Simulation summary

When L12 TiAl3 [Pm-3m] (+3% shear strain between [110] and [001]) is calculated with EAM (force field), the strain energy per atom is 3.387 meV/atom and the shear stress component is 2.173 GPa.
When Cd4Hg2STe5 [P3m1] ((0001) biaxial strain, ε = -2%) is calculated with PBEsol, the strain energy per atom is 6.169 meV/atom and the direction-averaged in-plane stress σip (positive for tension) is -1.535 GPa.
When ordered Ta0.5Nb0.5Bi [Pmm2] ((010) biaxial strain, ε = -2%) is calculated with r2SCAN, the strain energy per atom is 6.113 meV/atom and the direction-averaged in-plane stress σip (positive for tension) is -2.315 GPa.
We ran GFN1-xTB (tight binding) on cubic AsB [F-43m] (ε = +1.6% along [110], all other strain components zero) and found that its strain energy per atom is 3.484 meV/atom and its uniaxial stress (tension positive) is 5.210 GPa.
We ran r2SCAN+rVV10+SOC on Cl6LiNa2Rh [R3] (ε = +1.6% along [0001], all other strain components zero) and found that its strain energy per atom is 0.441 meV/atom and its uniaxial stress (tension positive) is 0.378 GPa.
We ran SevenNet-0 (machine-learned potential) on GeLu2MgO6 [R3] ((0001) biaxial strain, ε = -1.2%) and found that its strain energy per atom is 3.625 meV/atom and its direction-averaged in-plane stress σip (positive for tension) is -4.250 GPa.
When rock salt CNb ((110) biaxial strain, ε = +2%) is calculated with PBEsol (remark: doubtful), the strain energy per atom is 16.86 meV/atom.
When ordered CaSe0.8Te0.2 [I4/m] ((001) biaxial strain, ε = -3%) is calculated with PET-OMAD-S+D3(BJ) (machine-learned potential), the strain energy per atom is 22.36 meV/atom and the direction-averaged in-plane stress σip (positive for tension) is -5.154 GPa.
We ran PBEsol on InAl4P3As2 [Imm2] (-3.6% biaxial strain in the (001) plane, other dimensions held) and found that its strain energy per atom is 33.51 meV/atom and its direction-averaged in-plane stress σip (positive for tension) is -7.209 GPa.
When B4 MgSe ((10-10) biaxial strain, ε = +1.2%) is calculated with WC, the strain energy per atom is 1.431 meV/atom and the direction-averaged in-plane stress σip (positive for tension) is 0.738 GPa.
When layered hexagonal MgMoN2 ((10-10) biaxial strain, ε = +4.5%) is calculated with rev-vdW-DF2, the strain energy per atom is 62.06 meV/atom and the direction-averaged in-plane stress σip (positive for tension) is 21.12 GPa.
When Cs2OsO2F4 [C2/m] (+2.4% uniaxial strain along [001], other dimensions held) is calculated with PBEsol, the strain energy per atom is 0.852 meV/atom and the uniaxial stress (tension positive) is 0.581 GPa.
When β-cristobalite O2Si [I-42d] (sheared by +1.2% between the [110] and [001] axes) is calculated with non-SCC DFTB (tight binding), the strain energy per atom is 0.160 meV/atom and the shear stress component is 0.306 GPa.
When CuAlTe2 [I-42d] (-0.8% biaxial strain in the (001) plane) is calculated with PBEsol+D3, the strain energy per atom is -0.102 meV/atom and the direction-averaged in-plane stress σip (positive for tension) is -0.512 GPa.
When N6Zn [P2_1/c] (+2% biaxial strain in (001), no Poisson relaxation) is calculated with r2SCAN+D3(BJ), the strain energy per atom is 2.073 meV/atom and the direction-averaged in-plane stress σip (positive for tension) is 1.172 GPa.
When In2N3Sc [P-3m1] ((0001) biaxial strain, ε = -0.75%) is calculated with SevenNet-0 (machine-learned potential), the strain energy per atom is 1.478 meV/atom and the direction-averaged in-plane stress σip (positive for tension) is -2.529 GPa.